DFT results

formula  case  theory  remark  result
otherwise H-covered 3C-SiC(001)-2×1  band of the bend of SiH bonded to two C and Si (the lower in wavenumber of 2 such; one mode per cell) at the reacting site after the step C2H2(g) → C2H2* (at the two atoms of one dimer (bare Si and bare Si)), lateral cell size 1.5 nm²  DFT (PBEsol)  not checked against measurements; the product may have lower forms; less sure, as it couples to atoms that were held; rough, from few k-points  IR intensity per cell summed over both in-plane directions 290 km/mol
gaseous MoCpH(CO)3  name: tricarbonyl(cyclopentadienyl)hydridomolybdenum  ωB97M-V//ωB97X-D3(BJ)  -  proportion of Mo 4d character in the vertically ionised molecular orbital 64 %; proportion of O 2p character in the vertically ionised molecular orbital 18 %; proportion of C 2p character in the vertically ionised molecular orbital 14 %; RMS radius of the orbital vacated by vertical ionization 1.8 Å